Q: What does r2SCAN+U give for the barium iron oxide Ba$_2$FeO$_4$ [Cmce, #64]?
A: The largest atomic moment is 3.37 μB, the magnetisation is 0.44 T and the lead of parallel spins over the best other order is 1 meV per magnetic atom.

Q: What does r2SCAN meta-GGA give for the nickel titanium sulfide NiTi$_3$S$_6$ [P$\bar{3}$1c, #163]?
A: The largest atomic moment is 0.93 μB, the magnetisation is 0.02 T, the size of the spin polarisation at Fermi level is 55 % and the lead of parallel spins over the best other order is 20 meV per magnetic atom.

Task: estimate the r2SCAN meta-GGA result for the calcium manganese sulfide Ca$_4$MnS$_5$ [R$\bar{3}$m, #166].
Answer: largest atomic moment 4.47 μB, magnetisation 0.00 T and lead of parallel spins over the best other order -2 meV per magnetic atom

Q: What does r2SCAN+U give for Co$_2$O(PO$_4$) [Pnnm, #58] (remark: the magnetic order is undecided)?
A: The largest atomic moment is 2.43 μB, the magnetisation is 0.60 T and the lead of parallel spins over the best other order is 1 meV per magnetic atom.

Q: What does r2SCAN+U give for ilmenite-type NiMnO$_3$?
A: The largest atomic moment is 2.57 μB, the magnetisation is 0.25 T and the lead of parallel spins over the best other order is -62.1 meV per magnetic atom.
In experiments on it, the ordered moment is 2.2 μB (for Mn, neutron diffraction) and the saturation magnetisation is 0.126 T (ilmenite, 298 K).

Q: What does r2SCAN+U give for the indium vanadium fluoride InVF$_3$ [P6$_3$mc, #186]?
A: The largest atomic moment is 2.24 μB, the magnetisation is 0.00 T and the lead of parallel spins over the best other order is -80 meV per magnetic atom.

Task: estimate the r2SCAN+rVV10 result for CrBrCl [Pmn2$_1$, #31].
Answer: largest atomic moment 3.41 μB, magnetisation 0.00 T and lead of parallel spins over the best other order -1.6 meV per magnetic atom

Q: What does r2SCAN meta-GGA give for TaMn$_4$Ni intermetallic [P4/mmm, #123]?
A: The largest atomic moment is 3.74 μB, the magnetisation is 0.00 T, the size of the spin polarisation at Fermi level is 0.0 % and the lead of parallel spins over the best other order is -143.9 meV per magnetic atom.

Task: estimate the r2SCAN meta-GGA result for Y$_6$Co$_2$Ga intermetallic [Immm, #71].
Answer: largest atomic moment 1.16 μB, magnetisation 0.00 T, size of the spin polarisation at Fermi level 0.0 % and lead of parallel spins over the best other order -2 meV per magnetic atom

Task: estimate the r2SCAN+rVV10 result for the thallium nickel chloride TlNiCl$_3$ [R$\bar{3}$m, #166].
Answer: largest atomic moment 1.57 μB, magnetisation 0.00 T and lead of parallel spins over the best other order -83 meV per magnetic atom

Task: estimate the r2SCAN+U+rVV10 result for Ca3Fe2O5Cl2 [I4/mmm].
Answer: largest atomic moment 3.76 μB, magnetisation 0.00 T and lead of parallel spins over the best other order -328 meV per magnetic atom

Q: What does r2SCAN+rVV10 give for FeOBr [P2$_1$/c, #14]?
A: The largest atomic moment is 3.53 μB, the magnetisation is 0.00 T and the lead of parallel spins over the best other order is -284 meV per magnetic atom.